orthorhombic strontium calcium phosphide (Sr₂CaP₂) (Pnma), (101) face by DFT (r2SCAN) => γ_surf 0.49 J m-2
anti-K2NiF4-type Ca₄As₂O by the study of doping limits (r2SCAN+rVV10, against HSE06's band edges) => p-type Fermi-level pinning energy above the valence-band maximum -0.44 eV, upper limit of the Fermi level under n-type doping, measured down from the CBM -0.42 eV, doping limit (lesser of n-type and p-type) -0.44 eV
BaCu2Al3 (P6/mmm) by r2SCAN+rVV10 => weighted surface energy of the Wulff shape 1.108 J m-2, dominant facet family's share of the equilibrium crystal shape (ECS) area 31 %, flatness of the Wulff polyhedron 1, elongation of the Wulff shape 1.28, sphericity Ψ of the equilibrium particle shape 0.96, ΔEf (5 nm particle) -0.075 eV/atom
Hg8Cd3PtTe8S4 (Cm) by r2SCAN+rVV10 => bulk modulus K 46 GPa
monoclinic Ag₂Zn₂TeO₆ (C2/m) by G₀W₀@r2SCAN (with r2SCAN's spin-orbit coupling added) => computed direct QP gap (G₀W₀+SOC) 2.65 eV, computed difference between the direct and fundamental band gaps (G0W0+SOC) 0.13 eV
orthorhombic hafnium boride (Hf₂B₃) (Cmcm), O interstitial defect (Oᵢ) by DFT (r2SCAN) => interstitial oxygen binding energy 3.03 eV, volume change on inserting one O atom 9.5 Å³, change in total magnetization of the cell upon insertion of one O atom 0.00 μ_B
hexagonal Sc₅Ir₃ intermetallic (P6₃/mcm), (112̄2) face by DFT (r2SCAN) => γ_surf 1.32 J m-2
tetragonal Cs₂K₂Au intermetallic (P4/mmm) by DFT (r2SCAN) => theoretical density 2.53 g/cm^3, energy relative to competing phases 24 meV per atom, E_coh per atom 1.43 eV/atom, DOS at the Fermi level 0.53 per eV per atom
trigonal titanium oxide (Ti₈O) (P3̄m1) by DFT (r2SCAN) => heat of formation -0.62 eV/atom
tetragonal CdZnGe₂As₄ (I4̄), (100) face by DFT (r2SCAN) => γ_surf 0.66 J m-2
cubic Sc₆Rh₇Al₁₆ intermetallic (Fm3̄m) by r2SCAN+rVV10 => computed E_gap 0.00 eV
rhombohedral sodium barium niobium oxide (NaBa₃NbO₆) (R3̄c) by DFT (r2SCAN) => heat of formation -2.92 eV/atom
tetragonal ZrOS (P4/nmm) by hybrid DFT (HSE06) => computed E_gap 1.66 eV
tetragonal Sr₂GaO₃Br (P4/nmm) by DD-r2SCANH with spin-orbit coupling => Eg^dir − Eg (DD-r2SCANH) 0.22 eV
monoclinic Cu₇Au₃ intermetallic (C2/m), (310) face by DFT (r2SCAN) => γ_surf 1.40 J m-2
monoclinic Ga₂Si₂O₇ (C2/c), (111̄) face by DFT (r2SCAN) => ionization energy (IE) calculated with a semilocal XC functional 8.41 eV, electron affinity χ from a semilocal functional 3.69 eV
monoclinic lanthanum tungsten oxide (La₂W₃O₁₂) (C2/c) by DFT (r2SCAN) => shear modulus 30 GPa, Young's modulus 78 GPa
tetragonal promethium nickel silicide (PmNiSi₃) (I4mm) by DFT (r2SCAN) => {001} Wulff area fraction 0.1 %
orthorhombic indium gallium sulfide (InGaS₃) (Cmc2₁), neutral S monovacancy (V_S), S-rich by HSE06+D3 => ΔEf 2.45 eV
TiTaN (P3m1) by DFT (r2SCAN) => elongation of the Wulff shape 1.12, flatness of the Wulff polyhedron 1, dominant facet family's share of the equilibrium crystal shape (ECS) area 77 %, weighted surface energy of the Wulff shape 2.40 J m-2, ΔEf (5 nm particle) -1.004 eV/atom, sphericity Ψ of the equilibrium particle shape 0.88
orthorhombic La₄As₃S (Cmmm) by r2SCAN+rVV10 => magnetization M 0.00 μB per atom
orthorhombic NbIr intermetallic (Pmma) by DFT (r2SCAN) => heat of formation -0.58 eV/atom
cubic carnegieite NaAlSiO₄ by hybrid DFT (HSE06) => computed Eg (direct) 6.41 eV
aluminum arsenide (AlAs) by hybrid DFT (HSE06) => computed Eg (direct) 2.85 eV, theoretical density 3.69 g/cm^3, energy relative to competing phases -615 meV per atom [measured: smallest direct gap = 2.95 eV (zincblende, 300 K), density = 3.76 g/cm³ (cubic, 300 K)]
Sm2(SeO3)3 (P-1), (010) surface by DFT (r2SCAN) => γ_surf 0.45 J m-2
triclinic Mg₇HgCd₈Te₈Se₈ (P1) by DD-r2SCANH with spin-orbit coupling => computed E_gap 1.81 eV
hexagonal ErMgAu intermetallic (P6̄2m), (112̄1) face by the study of adsorption in HSE06+D4 (starting from r2SCAN's structures) => adsorption energy ΔE_H calculated with HSE06+D4 -1.08 eV
monoclinic tantalum ruthenium silicide (Ta₁₁RuSi₂₄) (C2) by DFT (r2SCAN) => shear modulus 153 GPa, Young's modulus 365 GPa
orthorhombic TiGeSi (Cmcm) by DFT (r2SCAN) => surface energy of the most stable facet and termination 1.16 J m-2
tetragonal Ag₂BeSiSe₄ (I4̄), neutral Se monovacancy (V_Se) by DFT (r2SCAN) => change in net spin moment caused by a single vacancy 0.00 μ_B
monoclinic silver zinc gallium telluride (AgZnGaTe₃) (Cm) by DFT (r2SCAN) => heat of formation -0.40 eV/atom
trigonal Bi₈SnGe₇Se₂₀ (P3m1) by DFT-LDA => magnetization M 0.00 μB per atom